With HSE06 on r²SCAN geometries, we obtain for an In atom (neighbours O at 2.04, 2.11, 2.15, 2.20, 2.27 and 2.56 Å; nearest metal Ga at 2.98 Å; 4.57 Å from the defect) at an O vacancy (charge +1; the missing O was bonded to 3 In; nearest metals In at 2.0 Å, In at 2.2 Å, In at 2.3 Å, Ga at 3.3 Å and Ga at 3.7 Å) in reduced-density amorphous InGaZnO<sub>4</sub> (ρ = 4.75 g cm⁻³) (remark: a learned potential made the glass; this form is never the stable one in HSE06) a local s spin magnetization inside the PAW sphere of 0.003 electrons, a n<sub>p</sub>↑ − n<sub>p</sub>↓ within the atomic PAW sphere of 0.001 electrons and a d spin density integrated over the atom's PAW sphere of 0.000 electrons.